Computed values

According to HSE06, As on N's site in wurtzite AlN [P63mc] (charge +1, spin 1/2, about C3v symmetry, nucleus: N with 4 Al at 1.85 to 1.90 Å, 3.1 Å from the atom with the most spin, mean of 3 alike) has a p-orbital spin population in the atom's PAW sphere of 0.047 electrons.
According to PBE0-D3(BJ) on r2SCAN+rVV10 geometries, the reaction Si-O + HCl → Si-Cl + H-O of one molecule with one Si-O bond in organosilicate glass (SiCOH) with CH2 as a quarter of its bridges (modelled as Si32C16O48H32) (at one 1.62 Å bond picked as typical, with the attacked Si bonded to 3 O and 1 C, and the leaving O to 2 Si at an angle of 142° to the bond) (remark: barely checked against measurements; the glass is a bond-switching model; probably about 0.2 eV too low, to judge by coupled cluster on molecules; the highest of 2 saddles; the attacked bond doesn't fully break; a higher saddle may lie on the way) has a reaction barrier measured from the free molecule and the empty glass of 1.94 eV and a ΔE‡ relative to the molecule's lowest minimum beside the bond of 2.19 eV.
At the harmonic transition-state theory on r2SCAN+rVV10//rev-vdW-DF2 level, the reaction CH3CHCH* → CH3CCH* + H* on N/Ti-terminated TiN(100) (remark: the same calculation in rev-vdW-DF2 missed its lab check on barriers) shows a log10 of the forward rate coefficient in s⁻¹ at 200 °C of -3.9, a log10 of the forward rate coefficient in s⁻¹ at 300 °C of -1.1, a log10 of the forward rate coefficient in s⁻¹ at 400 °C of 1.0 and a log10(k_rev/s⁻¹) at 300 °C, per site at unit coverages of 10.3.
According to ωB97X-D3(BJ), the gas-phase ligand exchange Pt(CH3)2(cod) + BH3 → PtH(CH3)(cod) + BH2CH3 (cod: 1,5-cyclooctadiene) has an internuclear separation of the reacting Pt–C bond in the first reactant of 2.06 angstrom, a Mayer's bond order for the reacting platinum-carbon bond in the first-listed reactant of 0.93, an atomic charge of Pt in the first reactant from Hirshfeld population analysis of 0.36 e, a reacting B-H bond distance in reactant 2 of 1.20 angstrom, a Mayer bond order of the reacting B-H bond in the second reactant of 0.98 and a Hirshfeld charge of the boron atom in the second reactant of 0.18 e.
According to r2SCAN, O interstitial in amorphous In-Ga-Zn-O (In:Ga:Zn = 2:1:3) (charge -2, as an oxide ion, with O bonded to Zn at 1.85 Å, Ga at 2.03 Å, In at 2.19 Å) (remark: a learned potential made the glass) has a highest harmonic LVM wavenumber of the defect in a rigid host of 557 cm-1 and a q_Bader of that O of -1.26 e.
At the r2SCAN + SOC + Boltzmann transport with a constant mean free path level, L21 Ru2NbAl (r2SCAN-relaxed structure) (remark: not checked against measurements; its Fermi surface is small, so slight doping could change this greatly; it has a gap, or nearly one, in some functional, so may be no metal) shows an orbital magnetoresistance with the field perpendicular to the current (three-axis average, field × mean free path = 100 T nm) of 5.9 %, an orbital magnetoresistance with the field perpendicular to the current (three-axis average, field × mean free path = 1000 T nm) of 240 %, a longitudinal orbital MR (three-axis average, field × mean free path = 100 T nm) of 0.77 % and a longitudinal orbital MR (three-axis average, field × mean free path = 1000 T nm) of 5.0 %.
According to PBEsol, polar orthorhombic (Pca21) ZrO2 with La on 6.25% of the cation sites, Ge on 3.12% of the cation sites and compensating vacancies on 1.56% of the O sites (stress-free, one quasi-random Zr29La2GeO63 cell, lowest unconstrained path found for polarization reversal in 32 formula units) (remark: not checked against measurements; its saddle is one of uniform reversal) has a switching barrier E_b of 18.6 meV per formula unit.
According to RPBE + Boltzmann transport with electron-phonon scattering, α-Ti [P63/mmc] (remark: the lattice has imaginary phonons at 295 K in one or more functionals) has a phonon-limited electrical resistivity along a at 295 K of 45.1 μΩ·cm, a ρ_c(295 K), phonon-limited of 45.5 μΩ·cm, a phonon-limited resistivity 3/Tr(σ) at 295 K of 45.2 μΩ·cm and an electron mean free path at 295 K, ρλ/ρ_ph of 2.65 nm.